1. trigonal TiS₂(0001)/cubic RbBr(100) heterointerface: r2SCAN+rVV10 with HSE06 band edges ΔEv (TiS₂ relative to RbBr) 0.712 eV, ΔEc (TiS₂ relative to RbBr) -4.03 eV
2. I4/mcm Ta5Si3(110) on P212121 ZnO2H2(001): r2SCAN+rVV10 (remark: this method failed a lab check: work of separation) ideal work of separation 2.37 J/m²
3. B20 PdGa(100)/ferroelectric orthorhombic ZrO₂(110) stack, fit 2: r2SCAN+rVV10 minimum interfacial distance 1.91 Å, interface dipole 1.21 eV
4. marcasite-type CuSe₂(101)/tetragonal CdZnTe₂(100) [zincblende (110)] stack, fit 4: r2SCAN+rVV10 (remark: this method failed a lab check: work of separation) ideal work of separation 0.387 J/m²
5. Sc₀.₈Nb₀.₂O₁.₇/GaN interface: r2SCAN with hybrid band edges (remark: a learned potential made the glass; this method failed a lab check: barrier for electrons) conduction-band offset ΔEc (Sc₀.₈Nb₀.₂O₁.₇ relative to GaN) 1.39 eV
6. rhombohedral Bi₂Te₂S(0001)/orthorhombic GeS(001) stack, fit 2: r2SCAN+rVV10 ideal work of separation 0.225 J/m², minimum interfacial distance 3.32 Å, interface dipole -0.131 eV
7. Fm-3m Co(110) on F-43m ZnTe(110): r2SCAN+rVV10 (remark: this method failed a lab check: work of separation) ideal work of separation 1.96 J/m²
8. α-SnWO₄(010) with a cubic ZrMo₂(110) overlayer: r2SCAN+rVV10 with HSE06 band edges (remark: this method failed a lab check: a barrier's change between two metals on one substrate) barrier height ΦBn 0.0200 eV, barrier height ΦBp 1.76 eV
9. marcasite-type CuSe₂(101)/chalcopyrite CuAlTe₂(110) stack: r2SCAN+rVV10 (remark: this method failed a lab check: work of separation) ideal work of separation 0.442 J/m²
10. orthorhombic ScGe(010)/TiSi₂(001) (Fddd) stack, fit 3: r2SCAN+rVV10 ideal work of separation 2.42 J/m², minimum interfacial distance 2.63 Å, contact potential difference Φ(ScGe) − Φ(TiSi₂) -0.941 eV
11. R-3 CaSnO3(01-12) on 4H SiC(0001)A: r2SCAN+rVV10 ideal work of separation 2.96 J/m², minimum interfacial distance 1.66 Å, interface dipole -0.763 eV
12. Fm-3m KH(110) on F-43m GaAs(110), fit 2: r2SCAN+rVV10 ideal work of separation 1.19 J/m², minimum interfacial distance 1.68 Å, interface dipole -3.49 eV
13. Fm-3m Au(111) on Fm-3m MgO(100), fit 2: r2SCAN+rVV10 with HSE06 band edges (remark: this method failed a lab check: a barrier's change between two metals on one substrate) barrier height ΦBn 4.44 eV, barrier height ΦBp 2.25 eV
14. cubic CoSi₂(110)/monoclinic Cu₂GeSe₃(010) stack: r2SCAN+rVV10 minimum interfacial distance 2.32 Å, interface dipole 0.119 eV
15. Ti₀.₆Hf₀.₄O₁.₇₁N₀.₁₉/4H-SiC interface: r2SCAN with hybrid band edges (remark: a learned potential made the glass) valence-band offset ΔEv (barrier for holes) 1.53 eV
16. fcc Au(100)/rhombohedral Y₆WO₁₂(112̄0) stack, fit 2: r2SCAN+rVV10 (remark: this method failed a lab check: work of separation) ideal work of separation 0.959 J/m²
17. orthorhombic Y₄C₅(110)/tetragonal MgF₂(110) stack: r2SCAN+rVV10 (remark: this method failed a lab check: work of separation) ideal work of separation 1.15 J/m²
18. A15 Cr₃Si(100)/cubic ZrN(100) stack, fit 2: r2SCAN+rVV10 ideal work of separation 2.88 J/m², minimum interfacial distance 1.97 Å, contact potential difference Φ(Cr₃Si) − Φ(ZrN) 1.92 eV
19. NiAl(110)/tetragonal zirconia-structured HfO₂(101) stack: r2SCAN+rVV10 interface spacing 1.68 Å
20. Cu(111)/Hf-terminated SrHfO₃(101) stack: r2SCAN+rVV10 interface spacing 2.21 Å
21. MgAl2S4 on MoTeS: r2SCAN+rVV10 with HSE06 band edges (remark: this method failed a lab check: barrier for holes) ΔEv (MoTeS relative to MgAl₂S₄) -0.266 eV
22. Ho deposited on ZnSe(110): r2SCAN with HSE06 band edges (remark: this method failed a lab check: a barrier's change between two contacts on one III–V crystal; this method failed a lab check: a barrier's change between two nitrides or other such compounds on Si or Ge; 4f levels left out) barrier height ΦBn 0.619 eV, barrier height ΦBp 1.67 eV
23. SbSn/Al₂O₃: r2SCAN with HSE06 band edges (remark: a learned potential made the glass; doubtful) barrier height ΦBp 4.11 eV
24. R-3m Ba3As2O8(0001) on Pm-3m BaSnO3(100): r2SCAN+rVV10 with HSE06 band edges ΔEv (Ba₃As₂O₈ relative to BaSnO₃) -0.926 eV, ΔEc (Ba₃As₂O₈ relative to BaSnO₃) 2.76 eV
25. orthorhombic InBr(110)/tetragonal CuInSe₂(110) heterointerface: r2SCAN+rVV10 with HSE06 band edges ΔEv (InBr relative to CuInSe₂) 0.238 eV, ΔEc (InBr relative to CuInSe₂) 0.802 eV
26. α-GaGeTe(0001)/cubic K₂Se(111) stack: r2SCAN+rVV10 ideal work of separation 0.178 J/m², minimum interfacial distance 3.50 Å, interface dipole 0.663 eV
27. GaAs/GaP heterostructure, (001) orientation, at the in-plane lattice constant of Al₀.₅Ga₀.₅P: HSE06 + spin-orbit coupling ΔEc (GaP relative to GaAs) -0.00127 eV, ΔEv (GaAs relative to GaP) 0.705 eV, theoretical Eg(GaAs) 1.48 eV, theoretical Eg(GaP) 2.18 eV
28. bcc Na(110)/monoclinic Nb₂Se(001) stack: r2SCAN+rVV10 ideal work of separation 0.846 J/m², minimum interfacial distance 2.84 Å, contact potential difference Φ(Na) − Φ(Nb₂Se) -0.720 eV
29. LaOI on In2Se3-tet: HSE06 with r2SCAN's spin-orbit shift theoretical Eg(In₂Se₃-tet) 1.50 eV, theoretical Eg(LaOI) 4.50 eV
30. monoclinic Cu₂SiSe₃(010)/orthorhombic YF₃(010) heterointerface: r2SCAN+rVV10 with HSE06 band edges ΔEv (Cu₂SiSe₃ relative to YF₃) 5.90 eV, ΔEc (Cu₂SiSe₃ relative to YF₃) -3.00 eV
31. monoclinic PrCuS₂(001)/tetragonal CuAlS₂(101) stack: r2SCAN+rVV10 ideal work of separation 0.922 J/m², minimum interfacial distance 2.23 Å, interface dipole -0.552 eV
32. cubic SrS(100)/cubic LaP(100) heterointerface: r2SCAN+rVV10 with HSE06 band edges ΔEv (SrS relative to LaP) -1.97 eV, ΔEc (SrS relative to LaP) 1.37 eV